Computed values

crystal; space group; system; theory; remark; result
amorphous HfO2 film surface with an areal OH density of 6.7/nm²; -; "H2O adsorbed on a full inhibitor layer of butanethiol (bound by BuSH + OH* → C4H9S* + H2O; 3.3 per nm²), 1.19 nm² slab cell, gas phase at 10 Pa"; transition-state theory on HSE06-D3(BJ)//r²SCAN+rVV10; "r2SCAN+rVV10 missed its lab check on layers' densities and losses; one patch of a glass that a learned potential made"; log10 of the equilibrium fractional coverage by the intact molecule, ignoring reactions (250 °C) -7.2
one Ga atom on suspended single-layer 1T-HfS2 with a closest-spaced pair of V_S, one per face; -; -; HSE06+rVV10 on r²SCAN+rVV10 geometries; "not checked against measurements; may not be converged; assumes that the spin changes freely"; barrier to pass through the sheet from where it lands 0.15 eV
gas-phase dissociative electron attachment e⁻ + Zr(OEt)3 → Zr(OEt)2⁻ + OEt; -; -; B2GP-PLYP-D3(BJ)//ωB97X-D3(BJ); "not checked against measurements; a structure keeps a stray imaginary mode"; thermochemical threshold energy at 0 K 4.64 eV
cubic ZnS; F-43m, No. 216; APB on (110), translated parallel to the fault from the ideal position, compressed 3% perpendicular to it at constant stress, mechanical work included; r²SCAN; -; expansion normal to the fault 0.108 Å
bare Ru(0001) vs. a-SiO2 (4.1 OH/nm²); -; "initial uptake of MoCl5 after the inhibitor (dimethylamino)trimethylsilane (100 Pa; a layer with a one-molecule gap in each cell wherever it stays), precursor gas at 10 Pa"; transition-state theory on rev-vdW-DF2//r²SCAN+rVV10 (no better than guessing on published processes); "this method missed its lab check on sticking probabilities; first steps on ideal surfaces, not a film's selectivity; one patch of a glass that a learned potential made; the slab has a lower form; this approach missed its lab check on selectivity; uptake on Ru(0001) may be too high"; log10 of the uptake rate on Ru(0001) over that on SiO2 (250 °C) 8.4
rutile TiO2 with 1 Ti replaced by Zr in a supercell of 8 formula units; -; monoclinic Cm structure, constrained to the IrO2 lattice in the (110) film plane; PBEsol; "not checked against measurements; for one orientation of the dopants; its symmetry isn't settled"; calculated band gap 2.13 eV
clean Rh(111) surface; -; "surface Rh atom (bonded to H and 9 Rh; level with the adsorbate-free surface's top heavy atom; one of 4 alike) beside reacted SiH2(NMe2)2 (split into C4H12N2Si (on Rh) and 2 × H (on Rh)), adsorbate coverage of 1.01 per nm²"; r²SCAN+rVV10; other products may be lower; "bond length Rh-H 1.88 Å; shortest bond length Rh-Rh 2.63 Å; longest bond length Rh-Rh 2.72 Å"
aqueous conversion of [ScF2(H2O)4]⁺ (octahedral, singlet) to [ScF2(H2O)6]⁺ (dodecahedral, singlet); -; stoichiometry completed with H₂O(l); ωB97M-V/SMD//B3LYP-D4 with no outer waters; not checked against measurements; standard Gibbs energy change at 25 °C 31.0 kJ/mol
gas-phase formation of Si(CH3)3(NHNH2) and HCl from SiCl(CH3)3 and N2H4 by protonolysis; -; -; ωB97X-D3(BJ); -; "reaction entropy at 298 K and 1 bar -2.8 J/(mol K); zero-point contribution to the reaction enthalpy -13.1 kJ/mol"
a Ge dangling bond (backed by two Ge and one O) with added F near the interface of SiO2 on Ge(001); -; 0.6 Å into the Ge from interface 1; r²SCAN; "one site in one model; the site was built around H, so may be tight; a lower structure may be missing; not checked against measurements"; "binding energy (positive if bound) relative to interstitial F 7.1 Å into the Ge (Fermi level at the VBM of Ge) 2.14 eV; binding energy (positive if bound) relative to interstitial F 7.1 Å into the Ge (Fermi level at mid-gap of Ge) 1.88 eV; binding energy (positive if bound) relative to interstitial F 7.1 Å into the Ge (Fermi level at the CBM of Ge) 1.61 eV"
Si–Si hydrolysis of Si(SiH3)(OH)2-SiH3 (silicon cluster model, aqueous, NH3-assisted); -; extra explicit waters: 3, etchant: 1 M, mechanism: associative; ωB97M-V/SMD//B3LYP-D4; this method missed its lab check; "electronic energy of the reactant complex relative to the separated reactants -48.8 kJ/mol; electronic energy of the first transition state relative to the separated reactants (Si-O forms and H transfer) -10.8 kJ/mol; electronic energy of the intermediate relative to the separated reactants (adduct) -34.3 kJ/mol; electronic energy of the second transition state relative to the separated reactants (Si-Si breaks and H transfer) -21.4 kJ/mol; electronic energy of the product complex relative to the separated reactants -151.1 kJ/mol"
amorphous indium-gallium oxide (1:5 In:Ga); -; Ga atom (bonded to 5 O at 1.89 to 2.14 Å), quenched sample no. 2, free of defects; LAK on r²SCAN geometries; "such values missed their lab check; a learned potential made the glass"; quadrupole coupling C_Q of ⁷¹Ga -20.6 MHz